crystal  space group  system  functional  remark  result
Al4MgRh5  P4/mmm, #123  -  BEEF-vdW  doubtful: it includes the strain energy of another functional's geometry  enthalpy of formation -1.00 eV/atom
Ta2TiWCo8  P-4m2  at 4 GPa  PBEsol+DMFT  -  largest long-lived d-shell local moment in the paramagnetic state 0.307 μB; largest instantaneous d-electron local moment 1.614 μB; quasi-particle mass in units of the bare band mass 1.425
SnHf2Se6  C2/m, #12  keeping the Ti2SnSe6 lattice  r2SCAN+rVV10  -  mean nearest-neighbor separation 2.637 angstrom; ⟨d⟩ from the Hf site to its 6 NNs 2.647 angstrom
Sn2HfFeMn  I-4m2, #119  -  LDA  -  lowest ω_opt(Γ) (< 0 if imaginary) 65.49 1/cm